Computed values

Calculations on the 121Sb Mössbauer resonance in CuAu-ordered InGaSb2 with r2SCAN+rVV10 yield a Sb isomer shift relative to InSb of 0.53 mm/s, a Sb quadrupole interaction eQV_zz of 1.86 mm/s, a principal EFG component Vzz at the Sb site of -4.25 ×10²¹ V/m² and a quadrupole asymmetry parameter for antimony of 0.73.

With r2SCAN, we obtain for the 121Sb Mössbauer resonance in tetragonal Pd5AlSb (No. 123) a Sb isomer shift relative to InSb of 0.81 mm/s, a Sb quadrupole interaction eQV_zz of 0.84 mm/s, a principal EFG component Vzz at the Sb site of -1.93 ×10²¹ V/m² and a quadrupole asymmetry parameter for antimony of 0.00.

With r2SCAN+rVV10, we obtain for the 121Sb Mössbauer resonance in monoclinic Ba6SbP3 (No. 11) a Sb isomer shift relative to InSb of 1.20 mm/s, a Sb quadrupole interaction eQV_zz of 1.52 mm/s, a principal EFG component Vzz at the Sb site of -3.47 ×10²¹ V/m² and a quadrupole asymmetry parameter for antimony of 0.38.

With r2SCAN, we obtain for the 121Sb Mössbauer resonance in monoclinic IrSbAs (No. 14) a Sb isomer shift relative to InSb of 0.17 mm/s, a Sb quadrupole interaction eQV_zz of 9.72 mm/s, a principal EFG component Vzz at the Sb site of -22.2 ×10²¹ V/m² and a quadrupole asymmetry parameter for antimony of 0.51.

Calculations on the 121Sb Mössbauer resonance in tetragonal MgZrSb (No. 129) with r2SCAN yield a Sb isomer shift relative to InSb of 1.65 mm/s, a Sb quadrupole interaction eQV_zz of 3.57 mm/s, a principal EFG component Vzz at the Sb site of -8.13 ×10²¹ V/m² and a quadrupole asymmetry parameter for antimony of 0.00.

With r2SCAN, we obtain for the 121Sb Mössbauer spectrum of SbO2F (Cc) a Sb isomer shift relative to InSb of 8.24 mm/s, a Sb quadrupole interaction eQV_zz of 6.63 mm/s, a principal EFG component Vzz at the Sb site of -15.1 ×10²¹ V/m² and a quadrupole asymmetry parameter for antimony of 0.94.

With r2SCAN, we obtain for the 121Sb Mössbauer resonance in rhombohedral AgSb(SO4)2 (No. 148) a Sb isomer shift relative to InSb of -12.95 mm/s, a Sb quadrupole interaction eQV_zz of 0.45 mm/s, a principal EFG component Vzz at the Sb site of -1.02 ×10²¹ V/m² and a quadrupole asymmetry parameter for antimony of 0.00.

Calculations on the 121Sb Mössbauer spectrum of CrSbS4 (C2/m) with r2SCAN+rVV10 yield a Sb isomer shift relative to InSb of 1.77 mm/s, a Sb quadrupole interaction eQV_zz of 3.23 mm/s, a principal EFG component Vzz at the Sb site of -7.36 ×10²¹ V/m² and a quadrupole asymmetry parameter for antimony of 0.22.

With r2SCAN, we obtain for the 121Sb Mössbauer resonance in rhombohedral Ba2ZnSbO6 (No. 166) a Sb isomer shift relative to InSb of 7.71 mm/s, a Sb quadrupole interaction eQV_zz of -0.44 mm/s, a principal EFG component Vzz at the Sb site of 1.00 ×10²¹ V/m² and a quadrupole asymmetry parameter for antimony of 0.03.

Calculations on the 121Sb Mössbauer resonance in monoclinic Pt3BiSbSe2 (No. 12) with r2SCAN yield a Sb isomer shift relative to InSb of -1.70 mm/s, a Sb quadrupole interaction eQV_zz of 2.67 mm/s, a principal EFG component Vzz at the Sb site of -6.08 ×10²¹ V/m² and a quadrupole asymmetry parameter for antimony of 0.04.

With r2SCAN, we obtain for the 121Sb Mössbauer spectrum of La3Ir3Sb4 (I-43d) a Sb isomer shift relative to InSb of 0.56 mm/s, a Sb quadrupole interaction eQV_zz of 3.52 mm/s, a principal EFG component Vzz at the Sb site of -8.03 ×10²¹ V/m² and a quadrupole asymmetry parameter for antimony of 0.00.

With r2SCAN, we obtain for the 121Sb Mössbauer resonance in hexagonal La2Pd2SbAs (No. 187) a Sb isomer shift relative to InSb of 2.12 mm/s, a Sb quadrupole interaction eQV_zz of 2.66 mm/s, a principal EFG component Vzz at the Sb site of -6.07 ×10²¹ V/m² and a quadrupole asymmetry parameter for antimony of 0.00.

With r2SCAN, we obtain for the 121Sb Mössbauer resonance in trigonal ZrMnSb2 (No. 164) a Sb isomer shift relative to InSb of 1.03 mm/s, a Sb quadrupole interaction eQV_zz of -0.81 mm/s, a principal EFG component Vzz at the Sb site of 1.84 ×10²¹ V/m² and a quadrupole asymmetry parameter for antimony of 0.00.

Calculations on the 121Sb Mössbauer resonance in hexagonal Fr3Sb (No. 194) with r2SCAN+rVV10 yield a Sb isomer shift relative to InSb of 0.39 mm/s, a Sb quadrupole interaction eQV_zz of -1.25 mm/s, a principal EFG component Vzz at the Sb site of 2.86 ×10²¹ V/m² and a quadrupole asymmetry parameter for antimony of 0.00.

Calculations on the 121Sb Mössbauer spectrum of Ni12Al3Sb (P4/mmm) with r2SCAN yield a Sb isomer shift relative to InSb of 2.75 mm/s, a Sb quadrupole interaction eQV_zz of -2.75 mm/s, a principal EFG component Vzz at the Sb site of 6.27 ×10²¹ V/m² and a quadrupole asymmetry parameter for antimony of 0.00.

With r2SCAN+rVV10, we obtain for the 121Sb Mössbauer spectrum of KLi2AcSb2 (P-3m1) a Sb isomer shift relative to InSb of 1.52 mm/s, a Sb quadrupole interaction eQV_zz of -1.09 mm/s, a principal EFG component Vzz at the Sb site of 2.49 ×10²¹ V/m² and a quadrupole asymmetry parameter for antimony of 0.00.